Within ωB97M-V//ωB97X-D3(BJ), the gas-phase dissociative ionization e⁻ + CoCp(OH2) → CoCp + H2O⁺ + 2 e⁻ (remark: not checked against measurements) is found to have a thermochemical reaction threshold ΔE(0 K) of 13.28 eV.
the gas-phase reaction GeF4(py) → GeF4 + pyridine (py: pyridine) was studied in ωB97M-V//PBE0-D3(BJ) (remark: not checked against measurements), where its bond dissociation enthalpy at 298 K equals 77.1 kJ/mol, its reaction Gibbs energy, ΔrG, at T = 298 K and p = 1 bar equals 34 kJ/mol, its reaction Gibbs energy, ΔrG, at T = 500 K and p = 1 bar equals 3 kJ/mol and its reaction Gibbs energy, ΔrG, at T = 700 K and p = 1 bar equals -28 kJ/mol.
Within RPBE//r2SCAN+rVV10, initially bare bixbyite In2O3(111), after adsorbing 4.5 H per nm² (1.78 nm² cell) (remark: a rebuilt layer, which a real surface needn't reach; electrons probably enter the slab's conduction band, so it's sensitive to the cell and method) is found to have a shift of the vacuum level from the unmodified surface, relative to the potential deep in the slab of -0.79 eV.
Within r2SCAN + harmonic transition-state theory, vacant N site near the junction of Si2N2O with the (001) surface of Si (4.3 Å into the amorphous Si2N2O from interface 1, total charge +1, reaction: among the atoms of the N vacancy + H2, a step that breaks Si-Si and H-H and forms N-Si, Si-H, Si-H and Si-H) (remark: one path at one site in one model; a more direct path may be much lower; the H2 is bound to the site; only H's modes are counted, with one too many at the saddle; no tunnelling; not checked against measurements) is found to have a hydrogen-to-deuterium isotope effect on the backward reaction rate at 125 °C of 1.6 and a hydrogen-to-deuterium isotope effect on the backward reaction rate at 400 °C of 1.2.
Off-center C on Rh's site in RhAl (Pm-3m) was studied in DFT-r2SCAN (remark: not checked against measurements), where its defect formation energy relative to the lowest-energy C site at the Rh-rich limit where a native defect becomes spontaneous equals 1.15 eV, its defect formation energy relative to the lowest-energy C site at the Al-rich limit where a native defect becomes spontaneous equals 0.00 eV and its defect formation energy relative to the lowest-energy C site, with chemical potentials halfway between their extremes equals 0.00 eV.
aluminum-doped HfO2 in the polar Pca2_1 phase, Al on 12.5% of cation sites with compensating V_O on 3.12% of O sites (film orientation (111), biaxial strain -2%, alloy model: one Hf28Al4O62 SQS, domain state: single, tensor axes: 1 = long axis, 3 = P direction from the fluorite reference) was studied in DFT-r2SCAN (remark: not checked against measurements; a more distorted form of the stress-free polar phase is lower), where its elastic stiffness coefficient c11 (Voigt notation) equals 307 GPa, its elastic stiffness coefficient c22 (Voigt notation) equals 382 GPa, its elastic stiffness coefficient c33 (Voigt notation) equals 382 GPa, its elastic stiffness coefficient c23 (Voigt notation) equals 137 GPa, its elastic stiffness coefficient c13 (Voigt notation) equals 97 GPa and its elastic stiffness coefficient c12 (Voigt notation) equals 137 GPa.
adsorbed NH2 + adsorbed O → adsorbed NH + adsorbed OH on Al-terminated RuAl(100) was studied in optB88-vdW//rev-vdW-DF2 (remark: not checked against measurements), where its reaction energy for separately adsorbed reactants and products equals 0.65 eV.
Within DFT-HSE06, Cu on Zr's site in HfZrO4 (P21) (an ordered alloy) (remark: this method missed its lab check on levels) is found to have a luminescence band width at room temperature for capture of a hole by the defect with charge -3 of 0.78 eV.
Within LAK on r2SCAN geometries, an H atom (neighbours Zn at 1.72 Å (which has 4 O); nearest O at 2.31 and 2.35 Å) with the most spin in its sphere at interstitial H (charge 0; as H on metal; nearest metals Zn at 1.7 Å, Zn at 2.4 Å, In at 2.8 Å, In at 3.1 Å and Zn at 3.2 Å) in a-In-Zn-O (cation ratio In:Zn = 2:1) (remark: a learned potential made the glass; the structure isn't a minimum in HSE06; this form is never the stable one in HSE06) is found to have a one-third of the trace of the ¹H hyperfine tensor of 957 MHz, a smallest-magnitude principal value of the ¹H hyperfine tensor of 956 MHz, a second-strongest principal hyperfine coupling to the hydrogen-1 nucleus of 957 MHz and a ¹H hyperfine interaction along the principal axis of strongest coupling of 958 MHz.
An ordered monolayer of the phosphonic acid C11H25O3P (R-PO(OH)2 → RPO3H* + ½ H2, R = undecyl) on bare W(110) substrate (surface density 4.72 molecules per nm², 1 in each cell) was studied in optB88-vdW on rev-vdW-DF2 geometries (remark: this kind of calculation missed its lab check; such changes were mostly too negative; noisy by about 0.05 eV), where its change in work function after coating (Δφ) equals -3.05 eV.
Within DFT-r2SCAN, substitutional N at the O site in a-InGaZnO with In:Ga:Zn = 5:1:3 (O site with d(O–Zn) = 2.06 Å and d(O–In) = 2.09, 2.12, 2.46 Å in the defect-free cell, εF at CBM, μ = ½E(N2) and ½E(O2)) (remark: a learned potential made the glass; not checked against measurements, and a related check on crystals missed; a single hole may be bound too weakly; one site in one model) is found to have a defect formation energy E^f[X^q] for q = 0 of 4.56 eV.
Mg on Si's site next to a vacancy of N in β-Si3N4 (P63/m) (in its lowest form at each charge) was studied in DFT-HSE06 (remark: the supercell may bias an open shell's anisotropy; not checked against measurements), where its defect level E(-1/-2) − Ev, hydrostatic strain with ΔV/V₀ = -1.5% equals 4.461 eV, its defect level E(-1/-2) − Ev, hydrostatic strain with ΔV/V₀ = +1.5% equals 4.263 eV, its thermodynamic transition level ε(-1/-2) relative to the valence band maximum under -2% biaxial strain in the (001) plane equals 4.710 eV, its thermodynamic transition level ε(-1/-2) relative to the valence band maximum under +2% biaxial strain in the (001) plane equals 4.046 eV, its CTL (-1/-2) from the valence band edge at -1% strain, [100] uniaxial loading, most favourable orientation equals 4.382 eV and its CTL (-1/-2) from the valence band edge at +1% strain, [100] uniaxial loading, most favourable orientation equals 4.289 eV.
Within r2SCAN with semicore states, a Ga atom (bonded to 5 O at 1.88 to 2.09 Å) in Ga2O3 in the amorphous phase (melt-quench model no. 3, without defects) (remark: such values missed their lab check; a learned potential made the glass; the sign means little, as η is near 1) is found to have a ⁷¹Ga C_Q of -17.9 MHz.
One impact of a neutral 12 eV He atom on bare Si(100), with buckled dimers (p(2×2)) (incident along the normal, on a line that passes 1.79 Å from Si at the top and 0.84 Å from Si 1.4 Å below the top, slab at 0 K, depths below the host's highest atom, negative above it) was studied in r2SCAN molecular dynamics (remark: one trajectory, not a mean), where its projectile kinetic energy at 18.8 fs equals 6.16 eV, its projectile kinetic energy at 22.6 fs equals 5.37 eV, its projectile kinetic energy at 28.7 fs equals 4.42 eV, its projectile kinetic energy at 35.2 fs equals 6.84 eV, its projectile kinetic energy at 41.9 fs equals 8.57 eV and its projectile kinetic energy at 48.2 fs equals 8.73 eV.
Within rev-vdW-DF2 on r2SCAN+rVV10 geometries, one H2O molecule in hydrogenated amorphous silicon-carbon alloy (a-SiC:H) with 42 at.% H (model composition Si40C44H60) (at the bottleneck of one simulation cell, centered 1.4 Å from the nearest atom of the unperturbed glass, shortest guest–host contact H···H 1.45 Å) (remark: not checked against measurements; the glass is a bond-switching model) is found to have an overall permeation barrier along the optimal minimum-energy path (MEP) through the glass, referenced to the isolated gas species of 0.52 eV and a diffusion activation energy ED (maximum along the most favourable pathway through the glass, measured from the most stable site) of 0.91 eV.
Within r2SCAN-D4//ωB97X-D3(BJ), the gas-phase dissociative electron attachment e⁻ + Nb(NtBu)Br3 → NbBr3 + NtBu⁻ (remark: not checked against measurements; the double hybrid and the other functionals disagree) is found to have a thermochemical reaction threshold ΔE(0 K) of 5.29 eV.
An O atom (neighbours Ga at 1.86 Å (which has 4 O), Ga at 1.90 Å (4 O), Zn at 2.10 Å (4 O)) in amorphous InGaZnO4 (cooled at 270 K/ps) (defect-free, quenched sample 8) was studied in DFT-r2SCAN (remark: not checked against measurements; a learned potential made the glass), where its ΔEB(O 1s, initial state) with respect to the pristine-film O average equals 0.58 eV.
Within ωB97X-D3(BJ), the gas-phase reaction WCl5 + Si(NH2)4 → W(NHSi(NH2)3)Cl4 + HCl (second reactant: a molecular model of an amino group; surface modeled: silicon nitride) (remark: the new group bends back onto the metal, which a surface may not allow) is found to have a r(W–N) for the bond formed in the first product of 1.93 Å, a Mayer bond order of the new W-N bond in the first product of 1.21 and a Hirshfeld charge of W in the first product of 0.52 e.
CuCl(PF3)⁺ → CuCl⁺ + PF3 (gas phase) was studied in ωB97M-V//ωB97X-D3(BJ) (remark: not checked against measurements; the double hybrid and the other functionals disagree), where its D(0 K) equals 1.58 eV.
Within ωB97M-V/SMD//B3LYP-D4, the third activated complex of the reaction in which H3PO4 splits the silicon–nitrogen bond of Si(CH3)(NH2)2-NHSiH3 (a cluster mimicking SiCN) in aqueous solution (3 further explicit waters, etchant at 1 mol/L, associative path; at this point: 2 H transfers) is found to have a Si-N WBO (bond to leaving group) of 0.64, an IAO partial charge of the central Si of 1.68 e and a net atomic charge of the leaving N from IAO population analysis of -1.04 e.
Within r2SCAN with HSE06 band edges, C incorporated on the Al sublattice in wurtzite AlN (growth conditions chosen to minimise the dopant's formation energy, chemical potentials of 0 eV (C) and -2.23 eV (Al) referenced to the elements) (remark: not checked against measurements) is found to have a ΔEf(q = +1) with the Fermi energy at the VBM of 2.04 eV, a ΔEf(q = 0) with the Fermi energy at the VBM of 5.91 eV, a ΔEf(q = -1) with the Fermi energy at the VBM of 10.02 eV and a ΔHf (EF = E_VBM + Eg/2) of 4.84 eV.
The reaction [I]* + HfCp(NMe2)3 → NMe2* + [I]Hf(C5H5)(NMe2)2 (HfCp(NMe2)3 = (cyclopentadienyl)tris(dimethylamido)hafnium) at a full inhibitor layer of iodoethane (bound by EtI → C2H5* + I*; 1.7 per nm²), less one molecule per cell, on amorphous HfO2 with 6.7 OH per nm² (1.19 nm² cell) was studied in optB88-vdW//r2SCAN+rVV10 (remark: not checked against measurements; in the adsorbed product the ligand only bridges to the surface; one patch of a glass that a learned potential made), where its reaction energy with the products still adsorbed, referenced to the separated reactants equals -0.30 eV.
Within r2SCAN + T-matrix and Boltzmann transport, Zn on C's site in 4H-SiC (P63mc) (4H polytype, hexagonal (h) C site, charge +1, 3 unpaired electrons, no free-carrier scattering, 1e20 defects/cm³) (remark: this method missed its lab check on dopants that give free carriers; the defect's scattering is probably a little low; leaves out scattering by the defect's spin or reorientation) is found to have an average phonon-defect relaxation rate 1/τ at 2 THz, force-constant change only of 0.23 ns⁻¹, an average phonon-defect relaxation rate 1/τ at 3 THz, force-constant change only of 1.3 ns⁻¹, an average phonon-defect relaxation rate 1/τ at 4 THz, force-constant change only of 5.0 ns⁻¹, an average phonon-defect relaxation rate 1/τ at 6 THz, force-constant change only of 150 ns⁻¹, an average phonon-defect relaxation rate 1/τ at 8 THz, force-constant change only of 130 ns⁻¹ and an average phonon-defect relaxation rate 1/τ at 12 THz, force-constant change only of 100 ns⁻¹.
Within DFT (LDA), boron-doped ZrO2 in the polar Pca2_1 phase, B on 12.5% of cation sites with compensating V_O on 3.12% of O sites (0 GPa, Zr28B4O62 quasirandom supercell, single configuration) (remark: the polar phase is strongly distorted) is found to have a one third of the trace of the static dielectric tensor at fixed strain of 23.9, a static dielectric constant for E ∥ a (long axis), clamped cell of 19.8, an εb at fixed strain (static) of 23.1 and a polar-axis (c) static dielectric constant, strain-clamped of 28.8.
Within r2SCAN+rVV10, the short-circuited RuO2(100)/Pca2_1-Hf0.5Zr0.5O2(001)/RuO2(100) heterostructure with each electrode terminated by its O plane (8 cation planes thick, ordered alloy, rutile RuO2 strained to fit the film, abrupt single-domain model, polarization counted from cubic fluorite, at the interface that the polarization points toward) (remark: not checked against measurements; the film became distorted at an interface; the film reconstructed here) is found to have a number of contacts per unit area between film O and electrode Ru atoms of 7.6 per nm², a shortest O(film)–Ru(electrode) distance of 1.85 Å, an interatomic distance averaged over O(film)···Ru(electrode) contacts of 2.00 Å, a number of contacts per unit area between film Hf and electrode O atoms of 5.0 per nm², a shortest Hf(film)–O(electrode) distance of 2.03 Å and an interatomic distance averaged over Hf(film)···O(electrode) contacts of 2.10 Å.
the aqueous cleavage of the Ti-N bond of Ti(OOH)(OH)2-NHTi(OH)3 (a cluster model of titanium nitride in peroxide) by H2O2 (keeping its O-O bond) (1 M etchant, 3 more waters treated explicitly, bond from the metal to the incoming group forms first) was studied in LC-ωPBE-D3(BJ)/SMD//B3LYP-D4 (remark: this method missed its lab check; the metal has fewer neighbors than in many solids, so may react far more easily than its film; the metal may hold too few waters; ωB97M-V's barriers on metals are below measured ones; forms with a further bridge, which can be much lower, were left out), where its ΔG‡ at 25 °C (maximum rise in G from the reactants or any prior minimum) equals 60.1 kJ/mol and its log10 of the Eyring rate constant per bond (s⁻¹) at 25 °C and 1 M etchant equals 2.3.
Within HISS + one-dimensional multiphonon theory with HSE06 coupling, Sb incorporated on the N sublattice in wurtzite GaN (N↑ − N↓ equivalent to 1 μB at q = +1 and 0 μB at q = 0) (remark: from an extrapolated curve; such values missed their lab check badly, and real capture can be far faster) is found to have a direct non-radiative multiphonon capture cross-section for holes at room temperature, defect initially in charge state 0 of 1.6e-16 cm².
the reaction Si(CH3)2(OH)* → Si(CH3)2* + OH* on Ru(0001) was studied in r2SCAN+rVV10//rev-vdW-DF2 (remark: not checked against measurements), where its reaction energy for separately adsorbed reactants and products equals 0.34 eV.
Within harmonic transition-state theory on optB88-vdW//rev-vdW-DF2, *SiClI2 → *SiClI + *I on Mo3Si(110) (Si-terminated) (remark: the same calculation in rev-vdW-DF2 missed its lab check on barriers) is found to have a log10 of the forward rate constant in s⁻¹ at 200 °C of 10.6, a log10 of the forward rate constant in s⁻¹ at 300 °C of 11.0, a log10 of the forward rate constant in s⁻¹ at 400 °C of 11.2 and a log10 kb (s⁻¹ per site, unit coverages) at 300 °C of 11.6.
SiClCH3* ⟶ SiCH3* + Cl* at the Si-terminated (011) facet of RhSi (MnP structure type, lattice constants b < a < c) was studied in harmonic transition-state theory on RPBE//rev-vdW-DF2, where its log10 of the forward rate constant in s⁻¹ at 200 °C equals 10.9, its log10 of the forward rate constant in s⁻¹ at 300 °C equals 11.2, its log10 of the forward rate constant in s⁻¹ at 400 °C equals 11.5 and its log10 kb (s⁻¹ per site, unit coverages) at 300 °C equals 8.3.
N on an outer site of S in free-standing monolayer TiS3 was studied in DFT-HSE06 (remark: such sites, shapes and spins missed their lab check), where its total spin magnetization for charge state +1 equals 0.0 μ_B, its minimum N–S distance for defect charge +1 equals 1.72 Å, its Bader charge on N (q = +1) equals -1.18 e, its total spin magnetization for charge state 0 equals 1 μ_B, its minimum N–S distance for defect charge 0 equals 1.64 Å and its Bader charge on N (q = 0) equals -1.25 e.
layered hexagonal Al0.67Sc0.33N alloyed with Y (2.08% of the cation sublattice), flat layers imposed (0 GPa, Al31Sc16YN48 quasirandom supercell, single configuration) was studied in HSE06 on r2SCAN+rVV10 geometries (remark: not checked against measurements), where its energy difference from the wurtzite phase, E − E_wurtzite equals 75.9 meV per formula unit.